DFT results

* tetragonal (P42/nmc) Hf0.5Zr0.5O2 with Ti on 6.25% of the cation sites, clamped to the polar phase's (111) plane at -1% biaxial strain, in its own lowest orientation, one quasi-random Hf15Zr15Ti2O64 cell: DFT-r2SCAN (remark: not checked against measurements; the tetragonal cell is distorted, and is tetragonal only on average) shortest pseudocubic lattice parameter 5.086 Å, intermediate edge length of the pseudocubic cell 5.115 Å, longest edge of the pseudocubic cell 5.260 Å
* amorphous Si₃N₄ with surface densities of 4.3 NH₂ and 4.3 NH per nm², reaction [C2H3O2]* + Hf(NEtMe)4 → NEtMe* + [C2H3O2]Hf(NEtMe)3 (Hf(NEtMe)4 = tetrakis(ethylmethylamido)hafnium) at a full inhibitor layer of acetic acid (bound by AcOH + NH2* → C2H3O2* + NH3; 4.3 per nm²), less one molecule per cell,, 1.16 nm² cell, gas at 10 Pa: transition-state theory on optB88-vdW//r2SCAN+rVV10 (remark: not checked against measurements; crowded by its periodic images; from a constrained structure, not a true saddle; its edge-sharing tetrahedra may be unusually reactive; one patch of a glass that a learned potential made; the slab has a lower form; with estimated vibrations) log k (base 10, k in s⁻¹) for the surface reaction from the adsorbed state at 250 °C -7.5